First-principles data

[DFT (r2SCAN)] Ca3Rh2Ga3 [Pnma, no. 62]: plasma frequency = 1.87 eV, r.m.s. Fermi speed = 2.43 ×10⁵ m/s, bulk resistivity × electron mean free path = 36.8 ×10⁻¹⁶ Ω m², minimum plasma energy ħω_p = 1.40 eV, plasma frequency along the direction where it is highest = 2.33 eV, resistivity–mean free path product along the best axis = 24.7 ×10⁻¹⁶ Ω m²
[DFT (r2SCAN)] SrGeO2S [Cmcm, no. 63]: n-type DOS effective mass = 0.44 m_0, effective density of states in the conduction band at 300 K = 7.2e+18 cm⁻³, energy separation between the two lowest conduction bands = 1.47 eV, effective mass of a hole (m*_h) = 1.9 m_0, density of states effective mass of holes = 2.5 m_0, N_v at 300 K = 9.7e+19 cm⁻³
[r2SCAN+rVV10] Cs2KPaS4 [P2/m, no. 10]: occupied Pa 5f band centre relative to the VBM = -0.96 eV, S 3p PDOS per atom integrated over occupied states = 4.8, occupied S 3p band centre relative to the VBM = -1.37 eV
[r2SCAN+rVV10] Sr2NiCu [R3m, no. 160]: incompressibility = 28 GPa